Calculations on N2 Se1 Th2 (P-3m1) (+2% axial strain in the [1-100] direction) with AK13 yield a mean high-frequency relative permittivity of 7.106 and a n∞ (orientational average) of 2.666. Calculations on Ag2 Mg1 S4 Sn1 (I-42m) with r2SCAN meta-GGA (remark: doubtful) yield a mean high-frequency relative permittivity of 5.920 and a n∞ (orientational average) of 2.433. Calculations on O1 Sr1 Te1 Zn1 (P63mc) ((10-10) in-plane biaxial strain of +0.75%) with r2SCAN+D3(BJ)-ATM yield a mean high-frequency relative permittivity of 5.436 and a n∞ (orientational average) of 2.332. Calculations on Ba3 Cl1 I2 P3 Sr3 (Cm) with GGA-PBEsol yield a mean high-frequency relative permittivity of 5.956 and a n∞ (orientational average) of 2.441. With GGA-PBEsol, we obtain for ordered Mg0.25Zn0.75S0.25Te0.25Se0.5 (Pmm2) (remark: doubtful) a mean high-frequency relative permittivity of 6.866 and a n∞ (orientational average) of 2.620. With GGA-PBEsol, we obtain for Ba1 Cu1 Se3 Y1 (Cmcm) ((001) in-plane biaxial strain of -1%) (remark: doubtful) a mean high-frequency relative permittivity of 8.027 and a n∞ (orientational average) of 2.833. With r2SCAN+D4, we obtain for Al1 B1 Te4 Zn1 (I-4) a mean high-frequency relative permittivity of 7.921, a n∞ (orientational average) of 2.814 and a ne − no of 0.029. Calculations on ordered Hf0.5Zr0.5SnO4 (C2) with AK13 yield a mean high-frequency relative permittivity of 4.468 and a n∞ (orientational average) of 2.114. Calculations on Rb5AgO2Te (P4/mmm) with r2SCAN+D4 yield a mean high-frequency relative permittivity of 3.231 and a n∞ (orientational average) of 1.798. Calculations on wurtzite BP (P63mc) with GGA-PBEsol yield a mean high-frequency relative permittivity of 9.259 and a n∞ (orientational average) of 3.043. As measured, BP (F-43m) has a refractive index of 3.34 (at 458 nm, 298 K, Brewster angle). As measured, BP (zinc-blende, F-43m) has an electronic permittivity of 8.2. Calculations on Ge3N2O3 (Cmcm) with HLE16 yield a mean high-frequency relative permittivity of 4.733 and a n∞ (orientational average) of 2.175. With GGA-PBEsol, we obtain for Br1 Cl3 Fr6 H2 (Cm) a mean high-frequency relative permittivity of 2.899 and a n∞ (orientational average) of 1.702. With GGA-PBEsol, we obtain for Na2 Sb1 Sc1 Te4 (P2/m) (remark: doubtful) a mean high-frequency relative permittivity of 12.44 and a n∞ (orientational average) of 3.527. Calculations on Pb1 Se2 Te2 Zn3 (Cm) with r2SCAN meta-GGA yield a mean high-frequency relative permittivity of 8.442 and a n∞ (orientational average) of 2.905. Calculations on Ag1 I4 Tl1 (I-4) (at 3 gigapascals) with r2SCAN+D3(BJ)-ATM (remark: doubtful) yield a mean high-frequency relative permittivity of 7.014 and a n∞ (orientational average) of 2.648. Calculations on Al3InN4 (P-43m) with N12 yield a mean high-frequency relative permittivity of 5.199, a n∞ (orientational average) of 2.280 and a ne − no of 0.000.